DFT results

When trigonal thorium disulfide (ThS2) [P-3m1, #164] (element: S) is calculated with r2SCAN+D4, the formation energy of a surface S vacancy is 5.16 eV.